Calculated properties

| Crystal | Case | Functional | Remark | Thermodynamic threshold energy at 0 K [eV] |
|---|---|---|---|---|
| gas-phase EI fragmentation ZnCl2(PH3) + e⁻ → [ZnCl(PH3)]⁺ + Cl + 2e⁻ | - | B2GP-PLYP-D3(BJ)//ωB97X-D3(BJ) | not checked against measurements | 10.60 |
| the gas-phase dissociative electron attachment e⁻ + InMe(hfac) → In(hfac)⁻ + CH3 | hfac: hexafluoroacetylacetonato | PBE0-D3(BJ)//ωB97X-D3(BJ) | not checked against measurements | -0.94 |
| the gas-phase dissociative electron attachment e⁻ + GeCpCl3 → GeCpCl2⁻ (rearranged) + Cl | - | PBE0-D3(BJ)//ωB97X-D3(BJ) | not checked against measurements | 0.50 |
| the gas-phase dissociative electron attachment e⁻ + Se(SiH3)Cl → Se(SiH3)⁻ + Cl | - | ωB97M-V//ωB97X-D3(BJ) | not checked against measurements | -0.06 |
| dissociative ionization of gaseous FeF(CO)4 to FeF(CO)3⁺ + CO + 2e⁻ by electron impact | - | PBE0-D3(BJ)//ωB97X-D3(BJ) | not checked against measurements | 8.43 |
| gas-phase ion-pair dissociation e⁻ + TiCl3(OH) → TiCl2(OH)⁺ + Cl⁻ + e⁻ | - | CCSD(T)//ωB97X-D3(BJ) | not checked against measurements; some of this molecule's thresholds have a large triples correction | 8.91 |
| gas-phase dissociative electron attachment e⁻ + ZnCl2(PMe3) → ZnCl(PMe3) + Cl⁻ | - | B2GP-PLYP-D3(BJ)//ωB97X-D3(BJ) | not checked against measurements | 1.14 |
| the gas-phase ion-pair formation e⁻ + BCl2(NMe3) → BCl(NMe3)⁺ + Cl⁻ + e⁻ | - | ωB97M-V//ωB97X-D3(BJ) | not checked against measurements | 6.77 |